First-principles data

According to RPBE on r2SCAN geometries, Ge at an W site in a-W4N (averaged over the different sites) (remark: not checked against measurements; a learned potential made the glass; sites were chosen for an easy hop of the host's atom) has a binding energy to a neighbouring W vacancy (positive if they attract) of 0.28 eV, a barrier to hop into a neighbouring W vacancy of 0.38 eV and an activation energy of the vacancy hop relative to W's own (barrier difference less binding) of -0.71 eV.